DFT results

H_i defect near the interface of the h-BN/monolayer WSe2 heterostack, 3.3 Å into the h-BN from interface 2, bonded to 1 N at charge +1, bonded to 2 B at charge -1 / r2SCAN+rVV10 (remark: one site in one model; shallow levels aren't counted; includes a wider rearrangement of the stack) / stable charge with the Fermi level at the VBM of monolayer WSe2: 1 e / stable charge with the Fermi level at the CBM of monolayer WSe2: -1 e